Simulation summary

formula	symmetry	theory	V/N [Å3/atom]
Ba₃O₆Ru	P2₁/c, monoclinic	r2SCAN	16.7